We ran r²SCAN + defect scattering theory on a Pd atom occupying an Al lattice site in AlNi [Pm-3m, #221] (remark: not checked against measurements) and found that its residual resistivity in the dilute limit is 4.52 μΩ cm per at.%.